Simulation summary

DFT-r2SCAN gives the (0001) surface of Sr2Pt6Si (R-3m) a work function Φ of 4.9 eV.
DFT-r2SCAN gives a (10$\bar{1}$4) slab of Th$_{2}$CN (R$\bar{3}$m, rhombohedral) (remark: on (10−14), next to C and Th) a r2SCAN dissociative adsorption energy of H$_{2}$ (adjacent fragments) of -0.87 eV.
derived from HSE06, and from the study of doping limits (r2SCAN, against HSE06's band edges) predicts that Al$_{5}$Si$_{18}$C$_{20}$PN$_{4}$ (Pm, monoclinic) has a Fermi energy range ΔE$_{F}$ between the two doping limits of 0.69 eV.
DFT-r2SCAN gives SnTe (Pnma) (elements: metals) a formation energy of the most stable exchange antisite pair of 2.09 eV.
DFT-r2SCAN predicts that the (11-20) surface of Bi6IrO12 (R-3) has an IP of 4.6 eV.
DD-r2SCANH with spin-orbit coupling gives TaLiTeO$_{6}$ (P4$_{2}$nm, tetragonal) a computed energy gap of 5.1 eV.
r2SCAN+rVV10 gives KNaH$_{4}$N$_{6}$O$_{18}$ (P1, triclinic) a crystallographic density D$_{x}$ of 2.13 g/cm³, a formation energy with respect to competing phases of 14 meV/atom and a cohesive energy of 3.73 eV/atom.
DFT-r2SCAN gives Ni3Ge2 (P63/m) a net magnetization of 0.0 μ_B/atom.
DFT-r2SCAN gives Tl$_{5}$Ti$_{12}$C$_{8}$ (P$\bar{6}$m2, hexagonal) a net magnetization of 0.0 μ_B/atom.
DFT-r2SCAN predicts that an interstitial H atom ($\mathrm{H_{i}}$) in ZrIn$_{4}$Lu$_{15}$N$_{20}$ (R3m, rhombohedral) has a H–host binding energy for a single guest atom of -0.92 eV.
DFT-r2SCAN gives Th$_{2}$InLa$_{3}$N$_{4}$ (P6$_{3}$/mmc, hexagonal) a volume per atom of 21 Å³/atom.
DFT-HSE06 predicts that CrSCl (Pmmn, orthorhombic) has a computed energy gap of 1.9 eV.
DFT-r2SCAN predicts that SrNaP (F$\bar{4}$3m, cubic) has a formation energy with respect to competing phases of 17 meV/atom.
DFT-r2SCAN gives CaIr2O4 (Fd-3m) a net magnetization of 0.0 μ_B/atom.
r2SCAN+rVV10 predicts that Y3ZrN4 (Cmmm) has a bulk modulus B of 197 GPa.
DFT-r2SCAN predicts that TcTiGe (P$\bar{6}$2m, hexagonal) has a crystallographic density D$_{x}$ of 8.11 g/cm³, a formation energy with respect to competing phases of -143 meV/atom, a cohesive energy of 5.62 eV/atom and a density of states at the Fermi level of 0.28 per eV per atom.
r2SCAN+D4 predicts that LuTe3 (P-1) has a net magnetization of 0.0 μ_B/atom.
DFT-HSE06 gives Sr2BiTaO6 (P21/c) a heat of formation of -2.6 eV/atom.
DFT-PBEsol gives a (001) slab of Al$_{5}$Pd$_{2}$ (I4/mmm, tetragonal) a work function Φ of 4.5 eV.
r2SCAN+rVV10 predicts that In24GeBi22Te (P4mm) has a volume per atom of 30 Å³/atom.
DFT-r2SCAN gives a (0001) slab of Be$_{3}$ZnLiAsTe$_{3}$ (P3m1, trigonal) an E$_{surf}$ of 0.3 J/m2.
DFT-r2SCAN gives a (11$\bar{2}$0) slab of Ni$_{3}$Mn$_{2}$Si (P6$_{3}$/mmc, hexagonal) an E$_{surf}$ of 2.3 J/m2.
r2SCAN+rVV10 predicts that MoHg$_{11}$Te$_{4}$S$_{8}$ (P1, triclinic) has a crystallographic density D$_{x}$ of 7.52 g/cm³, a formation energy with respect to competing phases of 180 meV/atom, a cohesive energy of 2.15 eV/atom and a density of states at the Fermi level of 0.06 per eV per atom.
r2SCAN+rVV10 gives GaIn$_{4}$Te$_{5}$ (Cmcm, orthorhombic) a modulus of elasticity in shear of 13 GPa and an E of 33 GPa.